Compound	Symmetry	Method	Result
NaAlSe₂	I4̄2d	r²SCAN	ε_inf 4.31; lowest zone-center optical phonon frequency 63 cm⁻¹; maximum zone-center phonon frequency with LO-TO splitting 415 cm⁻¹; mean polar phonon frequency 143 cm⁻¹
MoO₃·H₂O	Cmc2₁	r²SCAN	ε_inf 4.02